Crystal; Symmetry; System; Functional; Calculated band gap [eV]; observed
Bi2GaSbTe6; -; atomically thin sheet; PBEsol; 0.31; -
Cu2InAlO4; C2/m; +1% uniaxial deformation along [100]; HSEsol; 2.32; -
ZrTaSe2Te2; P-6m2; using the WTaSe2Te2 cell parameters; PBE; 0.00; -
Si3C; R3m; [0001] axis strained by -3%, remaining dimensions unchanged; LDA (VWN); 0.00; -
akimotoite (MgSiO3); R-3; under an applied pressure of 2.5 GPa; HSE06@PBE; 8.30; MgSiO3 (enstatite, Pbca) at ambient pressure: band gap = 8.8 eV (300 K, normal-incidence specular reflectance)
K2VNbO6; Fm-3m; -; LDA; 0.52; -
zinc-blende ZnSe; F-43m; at 3 GPa; PBE+D3(BJ); 1.32; ZnSe (F-43m) at ambient pressure: band gap = 2.8 eV (bulk)
HfTi2N3; P-3m1; (11-20) in-plane biaxial strain of +1.6%; r²SCAN+rVV10; 0.00; -